Computed values

HISS predicts that Sn_Ga with added H near the a-Al2O3/a-InGa3Zn2O8 interface (in the amorphous InGa3Zn2O8, 6.3 Å away from interface 1) (remark: one site in one model; shallow levels aren't counted; includes a wider rearrangement of the stack; its depth differs with its charge) has a stable defect charge from VBM to CBM of amorphous InGa3Zn2O8 of 2 e.

r²SCAN predicts that substitutional tin (Sn_Ga) near the interface in an amorphous HfO2-on-InGa3Zn2O8 stack, both layers amorphous (in the amorphous InGa3Zn2O8, 1.4 Å away from interface 1) (remark: one site in one model; shallow levels aren't counted; includes a wider rearrangement of the stack) has a stable defect charge from VBM to CBM of amorphous InGa3Zn2O8 of 1 e.